r²SCAN+rVV10 predicts that a neutral Cd vacancy in HgCdS2 (space group Pna21) (Cd-rich) has a ΔE_f of 3.44 eV.
r2SCAN gives neutral Vac(Nb) in tetragonal Nb5 Te4 (space group I4/m) (8h position, fractional coordinates 0.31, 0.38, 0, under niobium-rich conditions) a ΔE_f of -0.26 eV.
r2SCAN gives a neutral Nb vacancy in CaNb2O4 (space group Pbcm) (site 4d at 0.16 0.75 0.25, Nb-rich) a ΔE_f of 3.66 eV.
r²SCAN+rVV10 predicts that neutral Vac(Ba) in orthorhombic As2 Ba2 Zn1 (space group Ibam) (Ba-rich chemical potentials) has a ΔE_f of 4.02 eV.
r²SCAN+rVV10 gives a neutral Se vacancy in β-FeSe (space group P4/nmm) (Se-rich) a ΔE_f of 3.70 eV.
r²SCAN+rVV10 gives a neutral Cd vacancy in Rb4CdCl6 (space group R-3c) (Cd-rich) (remark: ends as Cl on Cd's site beside a vacancy of Cl) a ΔE_f of 5.63 eV.
r2SCAN predicts that neutral Va(Ni) in tetragonal Al2 Ni3 V1 (space group P4/mmm) (Wyckoff position 1d at (0.5, 0.5, 0.5), in the Ni-rich limit) has a ΔE_f of 1.10 eV.
r²SCAN+rVV10 predicts that a neutral Te vacancy in MgCd3Te4 (space group P-43m) (Te-rich) has a ΔE_f of 3.04 eV.
r2SCAN gives neutral Vac(Ca) in orthorhombic Ag7 Ca2 (space group Cmcm) (Ca-rich chemical potentials) a ΔE_f of 2.24 eV.
r2SCAN gives neutral Vac(Te) in tetragonal Be5 Se2 Te3 (space group I-4m2) (Te-rich chemical potential, lattice site 2c, frac. coords. [0, 0.5, 0.25]) a ΔE_f of 4.47 eV.
r2SCAN gives a neutral V vacancy in V4SiC2 (space group Cmcm) (site 4c at 0 0.42 0.25, V-rich) a ΔE_f of 2.53 eV.
r2SCAN predicts that neutral Vac(Ge) in orthorhombic Ge3 Ni1 Y1 (space group Cmmm) (Ge-rich chemical potentials, position 4j, (x, y, z) = (0, 0.06, 0.5)) (remark: ends as Ni on Ge's site beside a vacancy of Ni) has a ΔE_f of 1.59 eV.
r2SCAN gives neutral Vac(Al) in cubic Al16 Rh7 Zr6 (space group Fm-3m) (32f site at (0.34, 0.34, 0.34), Al-rich conditions) a ΔE_f of 2.54 eV.
r2SCAN predicts that neutral Vac(Ba) in bcc Ba (Ba-rich chemical potentials) has a ΔE_f of 1.11 eV.
r2SCAN gives neutral Vac(N) in orthorhombic Mn3 N1 (space group Amm2) (N-rich chemical potentials) a ΔE_f of 1.35 eV.
r2SCAN predicts that neutral Vac(N) in orthorhombic Al1 In1 N2 (space group Pmc21) (2b lattice site, (x, y, z) = (0.5, 0.37, 0.15), N-rich chemical potential limit) has a ΔE_f of 2.76 eV.
r²SCAN+rVV10 predicts that neutral Vac(Te) in tetragonal Ga4 Sb2 Sn1 Te1 (space group I-42m) (Te-rich chemical potentials) has a ΔE_f of 3.47 eV.
r2SCAN predicts that neutral Vac(Pt) in orthorhombic Mo1 Pt2 (space group Immm) (Pt-rich chemical potentials) has a ΔE_f of 2.25 eV.
r2SCAN predicts that a neutral C vacancy in Ta3AlC2 (space group P63/mmc) (C-rich) has a ΔE_f of 1.75 eV.
r2SCAN gives a neutral Ca vacancy in CaCuSeF (space group P4/nmm) (Ca-rich) a ΔE_f of 4.91 eV.
r2SCAN gives a neutral W vacancy in WCo3 (space group P-6m2) (W-rich) a ΔE_f of 0.11 eV.
r2SCAN gives neutral Vac(Ru) in hexagonal Ru3 Ta1 (space group P-6m2) (1b lattice site, (x, y, z) = (0, 0, 0.5), Ru-rich chemical potential limit) a ΔE_f of 2.77 eV.
r2SCAN gives a neutral Y vacancy in FeB-type YNi (space group Pnma) (Y-rich) (remark: ends as Ni on Y's site beside a vacancy of Ni) a ΔE_f of 2.98 eV.
r²SCAN+rVV10 gives neutral Vac(S) in monoclinic Ge2 La6 P1 S3 (space group C2/m) (4i site at (0.33, 0, 0.17), S-rich conditions) a ΔE_f of 5.32 eV.